r2SCAN+rVV10 with HSE06 band edges run on P21/m Nb2Se3(10-1) on P-1 HfZrO4(101) [baddeleyite (-101)] (remark: this method failed a lab check: a barrier's change between two metals on one substrate) finished: electron injection barrier = 2.13 eV, hole injection barrier = 3.24 eV
r2SCAN with HSE06 band edges run on ZrIr2 contact on 4H-SiC (000-1) (remark: this method failed its lab check) finished: electron injection barrier = 1.21 eV, hole injection barrier = 1.93 eV
r2SCAN with HSE06 band edges run on Mo2C contact on AlGaN2 (10-10) (remark: this method failed its lab check) finished: electron injection barrier = 1.84 eV, hole injection barrier = 2.34 eV
r²SCAN run on ZrC contact on H-terminated diamond (001) finished: γ_int = 2.16 J m-2
r2SCAN+rVV10 run on P63/mmc AuSn (10-10) on a P63/mmc InSe (0001) substrate (remark: this method failed a lab check: work of separation) finished: work per unit area to separate the interface into two free surfaces = 0.30 J m-2
r2SCAN+rVV10 with HSE06 band edges run on Cmc21 SrBi2Ta2O9 (100)/I-4 ZnAl2Se4 (100) stack finished: VBO (SrBi2Ta2O9 − ZnAl2Se4) = -2.18 eV, CBO (SrBi2Ta2O9 − ZnAl2Se4) = -1.68 eV
r2SCAN+rVV10 with HSE06 band edges run on P42/mnm SnO2(110) on Fm-3m BaSe(100) finished: VBO (SnO2 − BaSe) = -2.82 eV, CBO (SnO2 − BaSe) = -2.63 eV
r2SCAN+rVV10 run on Pm-3m RbAu (100) on a P4/nmm CaHCl (001) substrate finished: work per unit area to separate the interface into two free surfaces = 0.22 J m-2, shortest interatomic distance across the interface = 3.03 Å, interfacial dipole = -0.03 eV
r2SCAN with HSE06 band edges run on TaPd3 on AlAs(110) (remark: this method failed its lab check) finished: electron injection barrier = 0.86 eV, hole injection barrier = 1.13 eV
r2SCAN+rVV10 run on Fm-3m ZrO2(110) on P3121 AlPO4(10-10) finished: shortest interatomic distance across the interface = 1.54 Å
r2SCAN+rVV10 run on P-6m2 WC (10-10) on a Fd-3m Ge (100) substrate finished: shortest interatomic distance across the interface = 2.04 Å, interfacial dipole = 1.02 eV
HSE06+SOC run on ZnTe/Hg0.5625Mg0.4375Se on GaSb(001) finished: CBO (Hg0.5625Mg0.4375Se − ZnTe) = -1.533 eV, VBO (ZnTe − Hg0.5625Mg0.4375Se) = 0.707 eV, computed band gap of ZnTe = 1.959 eV, computed band gap of Hg0.5625Mg0.4375Se = 1.133 eV
r²SCAN run on Re contact on AlAs (001) finished: γ_int = 1.71 J m-2
r2SCAN with HSE06 band edges run on Nb3In contact on 6H-SiC (000-1) (remark: this method failed its lab check) finished: electron injection barrier = 1.55 eV, hole injection barrier = 1.36 eV
r2SCAN+rVV10 run on P-3m1 Mg(OH)2 (0001) on a P42/mnm IrO2 (101) substrate (remark: this method missed its lab check) finished: electronic contribution to the film's out-of-plane dielectric constant = 2.56
r2SCAN+rVV10 with HSE06 band edges run on R-3m KErS2 (0001)/Fm-3m BaS (100) stack (remark: 4f levels left out) finished: VBO (KErS2 − BaS) = 2.26 eV, CBO (KErS2 − BaS) = 2.39 eV